According to r2SCAN+rVV10, the reaction AsH3(g) → AsH2* + H* (dissociative adsorption; AsH2 goes to the Ga atom and H to the P atom) at two bonded surface atoms (bare Ga and bare P) on adsorbate-free GaP(110) (1.25 nm² cell) (remark: charges from the smooth valence density) has a transition-state Bader charge of the reacting phosphorus atom of -0.74 e, a transition-state Bader charge of the reacting gallium atom of 0.81 e, a transition-state Bader charge of the reacting arsenic atom of 0.32 e and a transition-state Bader charge of the reacting hydrogen atom of 0.04 e.